DFT results

According to transition-state theory on HSE06-D3(BJ)//r2SCAN+rVV10, the reaction O-H* + Ru(cymene)(chd) → O-Ru(cymene)(chd·H)* (Ru(cymene)(chd) = (1,3-cyclohexadiene)(p-cymene)ruthenium) at a full inhibitor layer of acetic acid (bound by AcOH + OH* → C2H3O2* + H2O; 3.4 per nm²), less one molecule per cell, on a-SiO2 with a surface OH coverage of 4.1 per nm² (lateral cell area 1.45 nm², under 10 Pa of gas) (remark: not checked against measurements; an unconfirmed saddle; one patch of a glass that a learned potential made; the product can fall back, so it assumes a further step that takes 1 s; the slab has a lower form; with estimated vibrations) has a log10 of the net rate per site in s⁻¹ at 150 °C, ignoring competing reactions of -15.6, a log10 of the net rate per site in s⁻¹ at 250 °C, ignoring competing reactions of -15.7 and a log10 of the net rate per site in s⁻¹ at 350 °C, ignoring competing reactions of -15.8.
According to transition-state theory on HSE06-D3(BJ)//r2SCAN+rVV10, the reaction F* + MoCl5 → Cl* + MoFCl4 on amorphous Si3N4 bearing 4.3 fluorine atoms and 4.3 NH groups per square nanometer (lateral cell area 1.16 nm², under 10 Pa of gas) (remark: r2SCAN+rVV10 missed its lab check on sticking probabilities; a lower path may exist; its edge-sharing tetrahedra may be unusually reactive; one patch of a glass that a learned potential made; the slab has a lower form; with estimated vibrations) has a log10 of the net rate per site in s⁻¹ at 150 °C, ignoring competing reactions of -5.7, a log10 of the net rate per site in s⁻¹ at 250 °C, ignoring competing reactions of -4.7, a log10 of the net rate per site in s⁻¹ at 350 °C, ignoring competing reactions of -4.0 and a log10 of the net rate per site in s⁻¹ at 450 °C, ignoring competing reactions of -3.5.
At the transition-state theory on rev-vdW-DF2//r2SCAN+rVV10 level, the reaction C3H7ClSi* → C3H7* + ClSi* at a full inhibitor layer of trichloro(propyl)silane (bound by Si(nPr)Cl3 → SiC3H7Cl* + 2 Cl*; 1.3 per nm²) on bare Ru(0001) (1.57 nm² cell) (remark: r2SCAN+rVV10 missed its lab check on layers' densities and losses; a higher saddle may lie on the way; an unconfirmed saddle; the product can fall back, so it assumes a further step that takes 1 s; the products may lie far above their lowest places; with estimated vibrations) shows a log10 of the net rate per site in s⁻¹ at 150 °C, ignoring competing reactions of -2.8, a log10 of the net rate per site in s⁻¹ at 250 °C, ignoring competing reactions of -2.2, a log10 of the net rate per site in s⁻¹ at 350 °C, ignoring competing reactions of -1.9 and a log10 of the net rate per site in s⁻¹ at 450 °C, ignoring competing reactions of -1.6.
According to transition-state theory on rev-vdW-DF2//r2SCAN+rVV10, the reaction SiMe3(NMe2) → SiMe3* + NMe2* (SiMe3(NMe2) = (dimethylamino)trimethylsilane) on bare WC(0001), ending in W (lateral cell area 0.88 nm², under 10 Pa of gas) (remark: this method missed its lab check on sticking probabilities; a higher saddle may lie on the way; a lower, reacted state exists; an unconfirmed saddle; crowded by its periodic images; with estimated vibrations) has a log10 of the net rate per site in s⁻¹ at 150 °C, ignoring competing reactions of 2.6, a log10 of the net rate per site in s⁻¹ at 250 °C, ignoring competing reactions of 1.3, a log10 of the net rate per site in s⁻¹ at 350 °C, ignoring competing reactions of 0.2 and a log10 of the net rate per site in s⁻¹ at 450 °C, ignoring competing reactions of -1.7.
According to transition-state theory on r2SCAN+rVV10, the reaction RuO4 → RuO3* + O* at a full inhibitor layer of methanesulfonic acid (bound by MeSO3H → CH3SO3* + ½ H2; 5.4 per nm²), less one molecule per cell, on bare Cu(111) (1.48 nm² cell, gas at 10 Pa) (remark: not checked against measurements; the inhibitors move aside, over an unknown barrier; the product can fall back, so it assumes a further step that takes 1 s; the reference layer relaxed to a lower form; with estimated vibrations) has a log10 of the net rate per site in s⁻¹ at 150 °C, ignoring competing reactions of -7.1, a log10 of the net rate per site in s⁻¹ at 250 °C, ignoring competing reactions of -5.6 and a log10 of the net rate per site in s⁻¹ at 350 °C, ignoring competing reactions of -4.6.
At the transition-state theory on rev-vdW-DF2//r2SCAN+rVV10 level, the reaction [C4H9S]* + Hf(MeCp)2Me(OMe) → Me* + [C4H9S]Hf(MeCp)2(OMe) (Hf(MeCp)2Me(OMe) = methoxo(methyl)bis(methylcyclopentadienyl)hafnium) at a full inhibitor layer of butanethiol (bound by BuSH + OH* → C4H9S* + H2O; 3.3 per nm²), less one molecule per cell, on a-HfO2 with a surface OH coverage of 6.7 per nm² (lateral cell area 1.19 nm², under 10 Pa of gas) (remark: not checked against measurements; one patch of a glass that a learned potential made; with estimated vibrations) shows a log10 of the net rate per site in s⁻¹ at 150 °C, ignoring competing reactions of -13.6, a log10 of the net rate per site in s⁻¹ at 250 °C, ignoring competing reactions of -11.8 and a log10 of the net rate per site in s⁻¹ at 350 °C, ignoring competing reactions of -10.6.
According to transition-state theory on optB88-vdW//r2SCAN+rVV10, the reaction C2H5O* → C2H5* + O* at a full inhibitor layer of ethanol (bound by EtOH → C2H5O* + ½ H2; 6.7 per nm²) on bare W(110) (1.48 nm² cell) (remark: r2SCAN+rVV10 missed its lab check on layers' densities and losses; a lower path may exist; the loss may only thin the layer; the products may lie far above their lowest places) has a log10 of the net rate per site in s⁻¹ at 150 °C, ignoring competing reactions of 4.2, a log10 of the net rate per site in s⁻¹ at 250 °C, ignoring competing reactions of 6.0, a log10 of the net rate per site in s⁻¹ at 350 °C, ignoring competing reactions of 7.2 and a log10 of the net rate per site in s⁻¹ at 450 °C, ignoring competing reactions of 7.7.
According to transition-state theory on r2SCAN+rVV10, the reaction C2H3O* → CH3* + CO* at a full inhibitor layer of acetic acid (bound by AcOH → C2H3O* + O* + ½ H2; 3.9 per nm²) on bare molybdenum(110) (1.54 nm² surface unit cell) (remark: this method missed its lab check on layers' densities and losses; faster ways of decomposing weren't searched; the product can fall back, so it assumes a further step that takes 1 s; the products may lie far above their lowest places) has a log10 of the net rate per site in s⁻¹ at 150 °C, ignoring competing reactions of -11.7, a log10 of the net rate per site in s⁻¹ at 250 °C, ignoring competing reactions of -9.5, a log10 of the net rate per site in s⁻¹ at 350 °C, ignoring competing reactions of -8.0 and a log10 of the net rate per site in s⁻¹ at 450 °C, ignoring competing reactions of -6.9.
According to transition-state theory on ωB97M-V//r2SCAN+rVV10, the reaction O-H* + Ru(tmm)(CO)3 → O-Ru(CO)3(tmm·H)* (Ru(tmm)(CO)3 = tricarbonyl(trimethylenemethane)ruthenium) at a full inhibitor layer of bis(dimethylamino)dimethylsilane (bound by SiMe2(NMe2)2 + H* → SiC4H12N* + C2H7N; 1.8 per nm²) on amorphous Al2O3 with 7.2 OH per nm² (1.11 nm² cell, gas at 10 Pa) (remark: not checked against measurements; an unconfirmed saddle; one patch of a glass that a learned potential made; the product can fall back, so it assumes a further step that takes 1 s; the slab has a lower form; with estimated vibrations) has a log10 of the net rate per site in s⁻¹ at 150 °C, ignoring competing reactions of -21.2, a log10 of the net rate per site in s⁻¹ at 250 °C, ignoring competing reactions of -19.9 and a log10 of the net rate per site in s⁻¹ at 350 °C, ignoring competing reactions of -18.9.
According to transition-state theory on rev-vdW-DF2//r2SCAN+rVV10, the reaction Mo(PhEt)2 → C16H19Mo* + H* (by C-H scission, on the surface's metal atoms; Mo(PhEt)2 = bis(ethylbenzene)molybdenum) at a full inhibitor layer of butylphosphonic acid (bound by BuPO3H2 → PC4H10O3* + ½ H2; 5.6 per nm²), less one molecule per cell, on TiN(100) (clean surface) (lateral cell area 1.78 nm², under 10 Pa of gas) (remark: not checked against measurements; from a constrained structure, not a true saddle; its electronic state is in doubt; the final products' energy is unknown; with estimated vibrations) has a log10 of the net rate per site in s⁻¹ at 150 °C, ignoring competing reactions of -38.6, a log10 of the net rate per site in s⁻¹ at 250 °C, ignoring competing reactions of -31.6 and a log10 of the net rate per site in s⁻¹ at 350 °C, ignoring competing reactions of -26.8.